Calculated properties

Formula & Space group & Functional & Largest lasting moment of a d shell in the paramagnet [μB] & Largest instantaneous moment of a d shell [μB] & Mass enhancement of the quasiparticles \\
\hline
BaCo₂Ga₂ & I4/mmm, #139 & PBEsol+DMFT & 0.209 & 1.427 & 1.391 \\